1. rock-salt niobium(IV) carbide (Fm-3m, no. 225), +1.6% biaxial strain in the (001) plane: DFT-LDA electronic DOS in a window of about ±0.2 eV centered on the Fermi energy 0.365 states/eV per atom, mean carrier speed at the Fermi energy 8.102 10⁵ m/s, elastic strain energy 12.49 meV atom⁻¹, average in-plane normal stress (+ tensile, − compressive) 12.27 GPa
2. Nb3N2 (R-3m), +3% biaxial strain in the (0001) plane: DFT (PBE) electronic DOS in a window of about ±0.2 eV centered on the Fermi energy 0.525 states/eV per atom, elastic strain energy 27.59 meV atom⁻¹, average in-plane normal stress (+ tensile, − compressive) 11.28 GPa
3. Al4S3Se3 (P2/m, no. 10): PBE+D3(BJ) volume 20 Å^3/atom
4. S10Sn4Ta (P-3m1, no. 164): rVV10 formation energy -0.6 eV per atom
5. FeSe (Fm-3m): r2SCAN meta-GGA (remark: not the ground state; doubtful: it includes the strain energy of another functional's geometry) energy relative to the P63/mmc phase 64.69 meV atom⁻¹
6. α-plumbous oxide: PBE+D3(BJ) (remark: without LO-TO splitting) highest Γ-point phonon frequency 399 cm^-1
7. S2Se4Sn3 (C2/m, no. 12), +1.5% biaxial strain in the (100) plane, other dimensions held: PBE+D3(BJ) average nearest-neighbor distance 2.661 angstrom, minimum first-shell distance around Sn 2.609 angstrom, d_max from Sn to its first coordination shell 2.739 angstrom
8. CN3Ti8 (P2/m, no. 10), +3% uniaxial strain along [010]: GFN1-xTB (tight binding) (remark: doubtful: it relaxed to a cell whose proportions differ from the given one's by over 8%) volume 12 Å^3/atom